Simulation summary

Si0.5Ge0.5 grown pseudomorphically on Si(001), Ge atom (bonded to 3 Si at 2.40 to 2.69 Å and 1 Ge at 2.45 Å; 3.5 Å from the defect's centre; 4.7 Å into the Si0.5Ge0.5 from the interface) at a Ge vacancy (charge -2; 2.1 Å into the Si0.5Ge0.5 from the interface) in a stack by HSE06 ΔSCF (remark: atoms' shifts narrowly missed their lab check; one small model of the interface) → Ge 2p core-level shift (CLS) referenced to the same atom in the defect-free cell -0.88 eV
five-coordinate site of ScF3(100), reaction Sc(CH3CN)* + CH3CN(g) → Sc(CH3CN)2* at a top Sc atom (originally bonded to 5 F), 1.62 nm² slab cell by RPBE//r2SCAN+rVV10 (remark: not checked against measurements; a state may be metastable; includes a rearrangement of the surface) → energy change on ligand uptake 0.41 eV
Co at the coincidence interface of Ir(111) with Al-terminated α-Al2O3(0001), most stable interstitial site, one solute atom per 0.77 nm², matched at 3:1 surface cells, rotated by 30°, Al2O3 strained by -1.1% and -1.1% by DFT (r2SCAN) (remark: not checked against measurements; an idealized interface, with no sites tried inside the Al2O3; the cell's two interfaces act on each other across the thin layer) → E_seg vs. substitutional solute in bulk Ir (E_seg < 0: segregation favored) 0.52 eV
interstitial O atom in the vicinity of the a-Al2O3/a-InGaZnO4 interface, 1.5 Å into the amorphous InGaZnO4 from interface 2, bonded to 1 Al + 1 O at charge 0, bonded to 1 Al + 2 In at charge -2, Fermi level at the VBM of amorphous InGaZnO4, against O2 molecules by DFT (r2SCAN) (remark: one site in one model; not checked against measurements) → defect formation energy in charge state 0 1.03 eV
non-crystalline In2O3, O atom (bonded to 3 In at 2.00 to 2.10 Å), non-defective cell, melt-quench realization 7 by LAK on r2SCAN geometries (remark: such values missed their lab check; a learned potential made the glass) → nuclear quadrupole coupling constant C_Q of ¹⁷O 4.75 MHz
HCl-modified H-Si(110) (originally one H on each top Si, 2.4 HCl/nm² added), recoil ejection of SiHCl2 from the surface, recoil group: whole SiHCl2, direction: outward normal, surface attachment: 1 Si-Si bond, depth of group's Si below highest atom: 1.19 Å, cell: 1.25 nm², temperature: 0 K by r2SCAN molecular dynamics (remark: not checked against measurements) → estimated kinetic energy of outward center-of-mass motion of escaped SiHCl2(SiH2) for a recoil of 6.352 eV 0.01 eV
hexagonal La2O3, substitutional C impurity at the La site, total magnetic moment 1 μB for q = -2 and 2 μB for q = -3, metastable configuration at q = -3 by DFT (r2SCAN) (remark: it has rearranged away from the named sites; one charge is never the lowest (negative U); the same atoms are lower as another defect; the host also self-traps holes; such values missed their lab check) → emission linewidth at 0 K for hole capture by the -3 charge state 0.43 eV
gaseous Co(vtms)(CO)(NO), name: carbonyl(nitrosyl)(vinyltrimethylsilane)cobalt by PBE0-D3(BJ)//ωB97X-D3(BJ) (remark: not checked against measurements; the double hybrid and the other functionals disagree) → vertical electron affinity 0.76 eV, electron affinity E(optimized neutral) − E(optimized anion) 1.09 eV